Simulation summary

Crystal, Symmetry, Case, Functional, Result
Li7O6Ta, R3, "+1% (10-10) biaxial strain, out-of-plane dimension fixed", evGW0@r²SCAN, calculated smallest direct gap 7.570 eV
Ba2Cu2PAs, P-6m2, "+3% biaxial strain in the (10-10) plane, other dimensions held", r2SCAN meta-GGA, mean distance to the closest neighbouring atom 2.772 Å; shortest center-to-vertex distance in the P coordination polyhedron 2.438 Å; d_max from P to its first coordination shell 2.533 Å
AsBiNbTa, Cm, -, PET-MAD-S 1.6 (machine-learned potential), lowest optical phonon frequency at Γ (imaginary shown as negative) 79.45 cm^-1
AlCoMnTa, F-43m, "+2.4% (110) biaxial strain, out-of-plane dimension fixed", r2SCAN meta-GGA, total energy per atom referenced to zero strain 23.86 meV per atom; average in-plane stress (σ_xx + σ_yy)/2 (tensile > 0) 11.72 GPa
Al6CoCu3, P3m1, -, AM05, E_f -0.3 eV atom⁻¹
Pb7S3SeTe3, R3m, -, r2SCAN meta-GGA, lattice constant a 4.415 Å; cell length c 75.57 Å; density 7.841 g cm⁻³; mean distance to the closest neighbouring atom 3.100 Å; shortest center-to-vertex distance in the S coordination polyhedron 3.014 Å; d_max from S to its first coordination shell 3.033 Å
Al5As4B2Bi3, R3m, at p = 4 GPa, r2SCAN meta-GGA, density of states N(E) averaged over approximately E_F ± 0.4 eV 0.122 states/eV per atom
C4H4FN3O, P2_1/c, -, HSE06+D3, calculated energy band gap 4.2 eV
AgPd7, Fm-3m, -, GFN1-xTB (tight binding), bulk modulus 144 GPa
VNi, P4/mmm, +0.5% uniaxial strain along [001], TM, density of states N(E) averaged over approximately E_F ± 0.2 eV 0.908 states/eV per atom; average Fermi velocity 3.638 10⁵ m/s; total energy per atom referenced to zero strain 0.172 meV per atom; uniaxial normal stress (compression negative) 1.285 GPa
NbO7Y3, Cmcm, "(001) biaxial strain, ε = +0.8%", HSE06 hybrid DFT, d_max from Nb to its first coordination shell 1.973 Å; strain perpendicular to the (001) plane -0.486 %
B4Fe2Ta, Immm, -, SevenNet-0 (machine-learned potential), E_f -0.5 eV atom⁻¹